Simulation summary

At the Ziman's formula (on r²SCAN's electron-phonon coupling, with PBEsol's spin-orbit correction) level, the lead arsenide Pb4As3 in R-3m, rhombohedral shows a r2SCAN phonon-limited temperature coefficient of resistivity α at room temperature with any correction for spin-orbit coupling of 0.343 % per K.
At the Ziman's formula (on r²SCAN's electron-phonon coupling, with PBEsol's spin-orbit correction) level, Hf2CN in R-3m, rhombohedral shows a r2SCAN phonon-limited temperature coefficient of resistivity α at room temperature with any correction for spin-orbit coupling of 0.457 % per K.
According to Ziman's formula (on r²SCAN's electron-phonon coupling, with PBEsol's spin-orbit correction), Sc3PtZn2 in P-3m1 has a r2SCAN phonon-limited temperature coefficient of resistivity α at room temperature with any correction for spin-orbit coupling of 0.351 % per K.
At the Ziman's formula (on r²SCAN's electron-phonon coupling, with PBEsol's spin-orbit correction) level, intermetallic Ta4Ru in I4/m, tetragonal shows a r2SCAN phonon-limited temperature coefficient of resistivity α at room temperature with any correction for spin-orbit coupling of 0.359 % per K.